Simulation summary

Formula	Symmetry	Functional	Unit-cell edge length a [angstrom]	c-axis lattice parameter [angstrom]	Volumetric mass density [g/cm^3]	Nearest-neighbor distance averaged over all atoms [angstrom]	Minimum distance from Ni to any other atom [angstrom]
LiNi5	P-62m	DFT (r2SCAN)	4.272	4.017	7.857	2.445	2.434